{"formula": "Ca5V2Bi6", "sg": "Pbam", "xc": "PBE", "volume per atom [Å3/atom]": 31.5}
{"formula": "orthorhombic CoNiB2", "sg": "Amm2, #38", "case": "+1.5% biaxial strain parallel to (001)", "xc": "PBEsol", "electronic density of states near the Fermi level (within about 0.2 eV) [states/eV per atom]": 0.524, "Fermi-surface average of v_F [10⁵ m/s]": 3.274, "ΔE vs. the undeformed cell [meV/atom]": 4.880}
{"formula": "monoclinic CoPdNi2Ge4", "sg": "Pm, #6", "case": "+1.5% strain along [100], no Poisson relaxation", "xc": "PBEsol", "electronic density of states near the Fermi level (within about 0.2 eV) [states/eV per atom]": 0.319, "ΔE vs. the undeformed cell [meV/atom]": 1.770, "σ_uniaxial (tensile > 0) [GPa]": 3.380}
{"formula": "rhombohedral Ca6RhCr3O12", "sg": "R-3, #148", "xc": "PBE+U", "volume per atom [Å3/atom]": 12.1}
{"formula": "hexagonal PdFe", "sg": "P-6m2, #187", "xc": "SevenNet-0 (machine-learned potential)", "remark": "without LO-TO splitting", "ω_max(Γ) [cm-1]": 228}
{"formula": "tetragonal FeRu", "sg": "P4/mmm, #123", "case": "uniaxial strain ε = +1% along [100]", "xc": "PBEsol", "remark": "doubtful", "lowest zone-center optical phonon frequency (negative if imaginary) [cm-1]": 158.9}
{"formula": "trigonal TiWN", "sg": "P31m, #157", "case": "+2.4% biaxial strain parallel to (0001)", "xc": "PBE", "electronic density of states near the Fermi level (within about 0.2 eV) [states/eV per atom]": 0.469, "ΔE vs. the undeformed cell [meV/atom]": 20.07, "half-trace of the in-plane stress tensor (compression negative) [GPa]": 10.93}
{"formula": "NiSb", "sg": "F-43m", "xc": "LDA", "electronic density of states near the Fermi level (within about 0.2 eV) [states/eV per atom]": 0.776, "Fermi-surface average of v_F [10⁵ m/s]": 7.240, "energy per atom referenced to the P63/mmc structure [meV/atom]": 553.0}